Compound  Symmetry  System  Functional  Remark  Substitution energy [eV]
SrLa₃Ti₄O₁₂  Pmm2, No. 25  chlorine at the oxygen position (Cl_O) (site 2 of 6), 1 in every 24 substituted  GGA-PBEsol  -  4.92
GaAl₃N₂P₂  Cm, No. 8  sulfur at the nitrogen position (S_N) (next to 3 Al and 1 Ga), 1 in every 8 substituted  PBEsol+D3(BJ)  doubtful: it includes the strain energy of another functional's geometry  0.23